DFT results

formula; space group; method; average volume per atom [Å3/atom]
orthorhombic RbO; Immm, no. 71; r²SCAN; 22.2